Computed values

Within r²SCAN+rVV10, I4/mmm MoSi2(001) on P63/mmc Mg3BN3(10-10) (remark: this method failed a lab check: work of separation) is found to have an ideal work of separation of 1.39 J m⁻². the rhombohedral NaRhO₂ (0001)/tetragonal InPS₄ (100) heterointerface was studied in r²SCAN+rVV10 with HSE06 band edges, where its Ev(NaRhO₂) - Ev(InPS₄) equals 1.19 eV and its Ec(NaRhO₂) - Ec(InPS₄) equals 0.97 eV. the tetragonal lanthanum oxyfluoride (100)/cubic zinc telluride (100) heterointerface was studied in r²SCAN+rVV10 with HSE06 band edges, where its Ev(LaOF) - Ev(ZnTe) equals -2.85 eV and its Ec(LaOF) - Ec(ZnTe) equals 1.51 eV. Within r²SCAN+rVV10, monoclinic Bi₂In₄S₉ (100)/rhombohedral sodium lutetium sulfide (101̄4) is found to have an ideal work of separation of 0.42 J m⁻², a minimum distance across the interface d_min of 2.62 Å and an interface dipole (ID) of 0.66 eV. Within r²SCAN+rVV10, corundum-type Mg₄Nb₂O₉ (0001)/rhombohedral GST124 (0001) is found to have an ideal work of separation of 0.40 J m⁻², a minimum distance across the interface d_min of 3.03 Å and an interface dipole (ID) of -0.17 eV. Within r2SCAN, VNi2 on ZnO(10-10) is found to have an interfacial energy σ of 1.47 J m⁻². the cubic indium phosphide (110)/tetragonal silver indium sulfide (110) heterointerface, lattice match 2 was studied in r²SCAN+rVV10 with HSE06 band edges (remark: not checked against measurements), where its Ev(InP) - Ev(AgInS₂) equals 0.44 eV and its Ec(InP) - Ec(AgInS₂) equals 0.37 eV. P63mc ZnO(10-10) on I-42m Zr3GeO8(001) was studied in r²SCAN+rVV10 with HSE06 band edges, where its Ev(ZnO) - Ev(Zr₃GeO₈) equals 1.19 eV and its Ec(ZnO) - Ec(Zr₃GeO₈) equals -2.01 eV. the orthorhombic barium metaniobate (001)/rhombohedral LaCuO₂ (011̄2) heterointerface was studied in r²SCAN+rVV10 with HSE06 band edges, where its Ev(BaNb₂O₆) - Ev(LaCuO₂) equals -1.32 eV and its Ec(BaNb₂O₆) - Ec(LaCuO₂) equals -0.80 eV. Within r2SCAN, silicon (001) with a La₃S₄ overlayer is found to have an interfacial energy σ of 0.91 J m⁻². Within HSE06 with r²SCAN's spin-orbit shift, a vertical phosphorene/tin diselenide heterostructure of monolayers (remark: unreliable, as it has next to no gap) is found to have a theoretical Eg(SnSe₂) of 1.452 eV and a theoretical Eg(phosphorene) of 1.554 eV. Within r²SCAN+rVV10, Rh(111) on ZnWO4(010) (wolframite structure) is found to have an interlayer distance at the interface of 2.00 Å. a-SiO₂/largely crystalline HfO₂ with a layer of (Dy,Mg)Ox, Dy:Mg = 50:50 was studied in r2SCAN (remark: a learned potential made the glass), where its Vt shift equals -0.388 V, its increase in stack thickness equals 2.020 Å and its excess energy per cation over the crystalline oxide equals 0.028 eV. P-3m1 CaO2H2(0001) on Fm-3m K2PdCl6(111) was studied in r²SCAN+rVV10, where its ideal work of separation equals 0.36 J m⁻², its minimum distance across the interface d_min equals 2.59 Å and its interface dipole (ID) equals -1.13 eV. In0.8125Al0.1875As0.625P0.375/InP on InP(001) was studied in HSE06 + spin-orbit coupling, where its Ec(InP) - Ec(In₀.₈₁₂₅Al₀.₁₈₇₅As₀.₆₂₅P₀.₃₇₅) equals 0.034 eV, its Ev(In₀.₈₁₂₅Al₀.₁₈₇₅As₀.₆₂₅P₀.₃₇₅) - Ev(InP) equals 0.242 eV, its theoretical Eg(In₀.₈₁₂₅Al₀.₁₈₇₅As₀.₆₂₅P₀.₃₇₅) equals 1.108 eV and its theoretical Eg(InP) equals 1.384 eV. aluminum nitride (0001̄) with a hafnium overlayer was studied in r2SCAN, where its interfacial energy σ equals 0.42 J m⁻². As measured, the interface of GaN with Si3N4 has a conduction band offset of 2.5 eV (Si3N4's edge is the higher, MBE film, in situ XPS). As measured, the interface of Si3N4 with GaN has a valence band offset of 0.5 eV (Si3N4's edge is the higher). Within r²SCAN+rVV10 with HSE06 band edges, the hexagonal gallium nitride (112̄0)/trigonal silicon nitride (101̄0) heterointerface is found to have an Ev(GaN) - Ev(Si₃N₄) of -0.47 eV and an Ec(GaN) - Ec(Si₃N₄) of -3.42 eV. FeB-type titanium monoboride (101)/hexagonal YGa₂ (101̄1) was studied in r²SCAN+rVV10, where its ideal work of separation equals 3.02 J m⁻², its minimum distance across the interface d_min equals 2.19 Å and its Φ(TiB) − Φ(YGa₂) equals -0.06 eV. titanium (0001) deposited on Ti-terminated 211 MAX-type Ti₂AlC (0001) was studied in r²SCAN+rVV10 (remark: this method failed its lab check), where its ideal work of separation equals 4.22 J m⁻² and its work of adhesion (capped at twice the metal surface energy) equals 4.22 J m⁻². Within r²SCAN+rVV10, 2L-Al₂Si₂O₅(OH)₄ (SG 1) (remark: this method failed a lab check: normal stiffness) is found to have an out-of-plane interlayer force constant per unit area of 96.5 GPa/nm. RhPb2 on c-BN(001) was studied in r2SCAN, where its interfacial energy σ equals 4.95 J m⁻². bismuth (0001) deposited on Al-terminated 211 MAX-type vanadium aluminum carbide (0001) was studied in r²SCAN+rVV10, where its ideal work of separation equals 0.79 J m⁻², its angle of contact equals 0 ° and its interlayer distance at the interface equals 2.62 Å. Amm2 BaTiO3(010) on I-42d CuAlSe2(110) was studied in r²SCAN+rVV10 with HSE06 band edges, where its Ev(BaTiO₃) - Ev(CuAlSe₂) equals -2.75 eV and its Ec(BaTiO₃) - Ec(CuAlSe₂) equals -1.54 eV. P21/m PbTi3O7(001) on P63/mmc Al5C3N(0001) was studied in r²SCAN+rVV10, where its ideal work of separation equals 0.94 J m⁻², its minimum distance across the interface d_min equals 1.84 Å and its interface dipole (ID) equals 0.79 eV. Within r²SCAN+rVV10, epitaxial strontium titanate/germanium (001), with 4 added O atoms (remark: not checked against measurements) is found to have an out-of-plane ε∞ of the film of 5.45. Within r²SCAN+rVV10, cubic tantalum nitride (100)/monoclinic HgCdO₂ (010) is found to have a minimum distance across the interface d_min of 1.74 Å and an interface dipole (ID) of -1.13 eV. Within r²SCAN+rVV10, copper (001) deposited on hafnium oxide (111) (baddeleyite type) is found to have an interlayer distance at the interface of 1.62 Å. the purple plague (111)–ML WSSe (S side down) interface was studied in r²SCAN+rVV10, where its unrelaxed interfacial cleavage energy equals 0.583 J m⁻², its equilibrium interlayer distance deq equals 2.525 Å, its contact work function equals 4.437 eV and its vacuum level shift on adding the 2D layer equals -0.611 eV. PdPb2 on β-Ga2O3(100) was studied in r2SCAN, where its interfacial energy σ equals 1.00 J m⁻². Within r²SCAN with HSE06 band edges, Cd on AlP(001) (remark: this method failed a lab check: a barrier's change between two contacts on one III–V crystal; this method failed a lab check: a barrier's change between two nitrides or other such compounds on Si or Ge) is found to have an electron Schottky barrier of 1.22 eV and a hole Schottky barrier of 1.04 eV. Ga substituting for Si at the CoSi₂(001)/Si(001) interface with a half monolayer of Co (sheet concentration of 1.69×10¹⁴ atoms/cm²) was studied in r2SCAN (remark: the contact is strongly strained; an idealized interface; this method failed its lab check), where its site energy when replacing silicon in the second atomic layer of CoSi₂, with the main interface site taken as zero equals 0.00 eV and its substitutional impurity energy on the silicon site in the bulk region of CoSi₂, referenced to the principal interface site equals 0.56 eV. Within r²SCAN+rVV10 with HSE06 band edges, the orthorhombic ruthenium diantimonide (010)/scheelite-type CaZnF₄ (101) heterointerface is found to have an Ev(RuSb₂) - Ev(CaZnF₄) of 4.46 eV and an Ec(RuSb₂) - Ec(CaZnF₄) of -2.84 eV.